Compound & Space group & System & Functional & Remark & Eem for electron capture at q = +6 (vertical, if radiative) [eV] \\
\hline
monoclinic HfO2 & #14 & Te replacing O (Te(O)), O site with 4 Hf ligands, mean bond length 2.20 Å, net spin moment 0 μB when the charge is +6 and 1 μB when it is +5 & r²SCAN & it has rearranged away from the named sites; one charge is never the lowest (negative U); an unsure charge correction; such energies were too low in their lab check & 1.70 \\